Computed values

Cs2Se2Cl in C2/m, No. 12; r2SCAN+rVV10; solar absorptance of an opaque sample: 78 %; visible transmittance T_vis at a film thickness of 10 nm: 79 %; hyperbolic bandwidth: 0.00 eV; interband ε2 averaged over 800–2500 nm: 7.6
Ge2SiAs3 in C2/m; r2SCAN+rVV10; effective mass of electrons at an angle of 11° to the normal of the ab plane: 0.27 m0; electron effective mass along b: 0.41 m0; electron mass 11° off the a-axis: 1.6 m0
ordered PbSe0.25S0.75 in R-3m, No. 166; r2SCAN with spin–orbit coupling; valence-band spin-splitting energy: 0.00 meV; linear spin-splitting coefficient for holes: 0.00 eV Å; conduction-electron spin splitting: 0.00 meV; coefficient α of the linear-in-k spin splitting in the conduction band: 0.00 eV Å
intermetallic VRhPt4 in Cmc21, No. 36; DFT (r2SCAN); V 3d PDOS at EF (states/eV/V atom): 0.89; Rh 4d PDOS at EF (states/eV/Rh atom): 0.99; Pt 5d PDOS at EF (states/eV/Pt atom): 0.61
ScRhSb2 in P-3m1; DFT (r2SCAN); density of electronic states at εF: 0.40 per eV per atom
intermetallic YNi4Pd in F-43m, No. 216; DFT (r2SCAN); magnetization: 0.28 T; spin polarization P at the Fermi energy: -55 %
intermetallic Cu11Ga in Cmmm, No. 65; DFT (r2SCAN); copper 3d occupation number per atom: 9.8; copper 3d band centre (filled states only, Fermi level at zero): -3.14 eV; gallium 4s occupation number per atom: 1.4; gallium 4s band centre (filled states only, Fermi level at zero): -7.23 eV; gallium 4p occupation number per atom: 2.9; gallium 4p band centre (filled states only, Fermi level at zero): -4.24 eV
In4Ga5 in I4/mmm; DFT (r2SCAN); hyperbolic bandwidth: 0.00 eV; interband ε2 averaged over 800–2500 nm: 67
Y(IO3)3 in P21/c; DFT (r2SCAN); average volume per atom: 15.2 Å^3/atom
double perovskite Sr2HoSbO6; DFT (r2SCAN); holmium 5d occupation number per atom: 1.3; mean energy of the filled holmium 5d states measured from the valence band edge: -2.19 eV; antimony 5s occupation number per atom: 0.7; mean energy of the filled antimony 5s states measured from the valence band edge: -7.04 eV; antimony 5p occupation number per atom: 1.1; mean energy of the filled antimony 5p states measured from the valence band edge: -3.85 eV
intermetallic BaIrZnAl2 in P4/mmm, No. 123; DFT (r2SCAN); total magnetic moment per atom: 0.09 μB per atom
IrNb9S20 (iridium niobium sulfide) in P-1, No. 2; r2SCAN+rVV10; elastic constant C24: 30.3 GPa; elastic constant C25: 1.7 GPa; elastic constant C26: 1.8 GPa; elastic constant C34: 25.7 GPa; elastic constant C35: 0.9 GPa; elastic constant C36: 0.5 GPa